Simulation summary

One N2 molecule in amorphous MgAl2O4 (at one cell's lowest site, centred 1.59 Å from the nearest atom of the undisturbed glass, closest contact N to Mg 2.27 Å) was studied in rev-vdW-DF2 on r2SCAN+rVV10 geometries (remark: not checked against measurements; a learned potential made the glass; bonds of the glass change), where its dissolution energy (referenced to the free gas, negative if favorable) equals 1.02 eV.
The reaction SiH2Cl* → SiHCl* + H* (decomposition of an adsorbed fragment; the group's H moves to a surface Si atom that is two bonds from its site) at the two atoms of one dimer (Si-SiH2Cl and Si-Cl) on otherwise clean Si(001)-2×1 with in-plane strain ε∥ = +1.5% (2.44 nm² surface cell) was studied in RPBE//r2SCAN+rVV10 (remark: r2SCAN+rVV10 missed its lab check on barriers; a bare dimer is flat rather than buckled in some state; a ligand bridges two atoms, which the equation doesn't show; a spin crossing wasn't calculated; a state may be no true minimum; its electronic state is in doubt; on this stretched face a flat dimer may be lower; the reference surface relaxed to a lower form), where its energy barrier of the reverse step equals 0.62 eV.
polar orthorhombic (Pca21) Hf0.5Zr0.5O2 with Y on 12.5% of the cation sites and Mo on 6.25% of the cation sites (stress-free, one quasi-random Hf13Zr13Y4Mo2O64 cell) was studied in DFT (r2SCAN) (remark: not checked against measurements), where its arithmetic mean of the Voigt and Reuss bulk moduli equals 173 GPa and its shear modulus G (VRH) equals 91 GPa.
Within DFT (r2SCAN), the 11 O atoms (those within 4 Å of the defect) at an O vacancy (charge +2; the missing O was bonded to 2 In and 2 Zn; nearest metals Zn at 2.2 Å, In at 2.5 Å, Zn at 2.6 Å, In at 2.6 Å and Zn at 3.3 Å) in amorphous indium zinc oxide with an atomic In:Zn ratio of 1:2 (remark: not checked against measurements; a learned potential made the glass; without the cell's charged background, about 0.2 eV higher per unit of positive charge) is found to have an average initial-state O 1s core-level binding energy shift relative to the same atoms in the defect-free structure of 0.28 eV.
The band of the O-H stretch of hydrogen-bonded OH bonded to Si (one mode per cell) at the reacting site after the step O-SiMe3* + AlMe2(OiPr) → O-AlMe(OiPr)* + SiMe4 (earlier: SiMe3(NMe2) binds at O-H and loses NMe2 as HNMe2) on α-cristobalite SiO2(101) with 4.9 single silanols per nm² (1.6 nm² cell) was studied in DFT (PBEsol) (remark: the product may have lower forms), where its mean bond distance of the stretching bonds equals 1.037 Å.
the initially clean SrO-terminated tetragonal SrTiO3(001) slab with 7.4 HBr per square nanometre adsorbed (1.21 nm² surface cell) was studied in HSE06//r2SCAN+rVV10 (remark: a rebuilt layer, which a real surface needn't reach), where its valence-band maximum (VBM) of the upper half-slab on the absolute vacuum scale equals -7.79 eV and its conduction band edge of the slab's upper half on the absolute (vacuum) scale equals -4.59 eV.
An N atom (bonded to 4 Ga at 1.91 to 1.99 Å; 2.3 Å from the defect's centre; 3.6 Å into the GaN from the interface at the N face (000-1) of GaN) at interstitial H (charge -1; 2.3 Å into the GaN from the interface at the N face (000-1) of GaN) in a stack of pseudomorphic Al0.25Ga0.75N layer on a GaN(0001) substrate was studied in r2SCAN ΔSCF on HSE06 geometries (remark: atoms' shifts narrowly missed their lab check; one small model of the interface; the alloy is an ordered stand-in), where its EB(N 1s, with defect) − EB(N 1s, same atom without defect) equals -0.59 eV.
a slab of Pca2_1 ZrO2(001) in contact on both sides with the Si face of short-circuited WSi2(001) electrodes (8 cation planes thick, tetragonal WSi2 strained to fit the film, abrupt single-domain model, polarization counted from cubic fluorite, polarized from bottom to top, with one O moved from the film's outermost layer into the electrode at the bottom interface, one per 53 Å², neutral cell, planes counted from the interface that the polarization points away from) was studied in r2SCAN+rVV10 (remark: not checked against measurements), where its mean Bader charge per cation in cation plane 7 equals 2.67 e and its mean Bader charge per cation in cation plane 8 equals 2.40 e.